According to RPBE ΔSCF on r2SCAN+rVV10 geometries, a surface Ta atom (bonded to 4 N, and to N of the adsorbate; 0.5 Å below the adsorbate-free surface's top heavy atom) beside intact adsorbed W(NtBu)2(NMe2)2 on clean c-TaN(100) with a distorted structure (coverage 0.65 per nm²) (remark: its lab check passed, but had no case like this; the thin slab distorts; the surface is metastable, as it has a lower form; the slab is probably too thin, so it may be 0.4 eV off; at best metastable, as a reacted form is lower; a bond of the surface opens) has a Ta 4f7/2 chemical shift referenced to the substrate's own Ta 4f7/2 line of -0.58 eV.

At the r2SCAN ΔSCF on r2SCAN+rVV10 geometries level, a Ta atom (bonded to 5 N, and to O of the surface) of intact adsorbed Ta(NMe2)5 on bare monoclinic ZrO2(-111) (coverage 0.75 per nm²) (remark: not checked against measurements; partly dissociated, with a bond stretched by over 18%; less sure for a transition metal in a compound) shows a Ta 4f7/2 XPS shift relative to Ta bonded to 5 N in pentakis(dimethylamido)tantalum vapor of 0.84 eV, an initial-state part of the Ta 4f7/2 shift (relative to Ta bonded to 5 N in gaseous Ta(NMe2)5) of 1.83 eV and a final-state (screening) part of the Ta 4f7/2 shift (relative to Ta bonded to 5 N in gaseous Ta(NMe2)5) of -0.99 eV.

At the HSE06 ΔSCF on r2SCAN+rVV10 geometries level, a Ta atom (bonded to H and 5 Cl) of intact adsorbed TaCl5 on dimerized (100) surface of Si<sub>0.5</sub>Ge<sub>0.5</sub> with (2×1) periodicity and one hydrogen atom adsorbed on each dimer atom (coverage 0.82 per nm²) (remark: not checked against measurements; one random arrangement of the alloy; less sure, as electrons probably drifted into a level that the hole pulls down; less sure for a transition metal in a compound) shows an E<sub>B</sub>(Ta 4f7/2) − E<sub>B</sub>(Ta 4f7/2 of Ta bonded to 5 Cl in gas-phase TaCl<sub>5</sub>) of -2.34 eV.

At the r2SCAN ΔSCF on r2SCAN+rVV10 geometries level, a Ta atom (in C8H24N4Ta; bonded to 4 N, and to O of the surface) of the adsorbed product of the step O-H* + Ta(NMe2)5 → O-Ta(NMe2)4* + HNMe2 on hydroxylated wurtzite-phase ZnO(10-10) carrying 3.0 terminal and 3.0 bridging OH with 3.0 co-adsorbed H<sub>2</sub>O per nm² (coverage 0.75 per nm²) (remark: not checked against measurements; the product may have lower forms; less sure for a transition metal in a compound) shows a Ta 4f7/2 XPS shift relative to Ta bonded to 5 N in pentakis(dimethylamido)tantalum vapor of -0.37 eV, an initial-state part of the Ta 4f7/2 shift (relative to Ta bonded to 5 N in gaseous Ta(NMe2)5) of 0.30 eV and a final-state (screening) part of the Ta 4f7/2 shift (relative to Ta bonded to 5 N in gaseous Ta(NMe2)5) of -0.67 eV.

At the PBEsol ΔSCF on r2SCAN+rVV10 geometries level, a Ta atom (in Cl4Ta; bonded to 4 Cl, and to Ta of the surface) of the adsorbed product of the step TaCl5 → TaCl4* + Cl* on bare Ta(110) slab (coverage 0.81 per nm²) (remark: not checked against measurements; the product may have lower forms; less sure for a transition metal in a compound) shows a shift in Ta 4f7/2 core ionisation energy (binding energy plus adsorbate-free surface work function) relative to tantalum attached to 5 Cl in TaCl<sub>5</sub> gas of -5.33 eV.